crystal  system  functional  remark  E(+2/+1) − Ev, orthorhombic HfO2 [eV]  (+2/+1) charge transition level relative to the o-HfO2 CBM, measured downward [eV]  defect level (+2/+1) above EV of a-SiO2 [eV]  conduction band minimum of amorphous SiO2 minus the (+2/+1) charge transition level [eV]  E(+2/-2) − Ev, orthorhombic HfO2 [eV]
missing oxygen atom near the interface of o-HfO2(100) on a-SiO2  orthorhombic HfO2, 1.8 Å from interface 1, Hf CN = 3  HSE06 hybrid DFT  one site in one model; a metastable level; the defect moves or rebonds away from this site; this method missed its lab check  5.98  0.05  6.55  0.93  4.98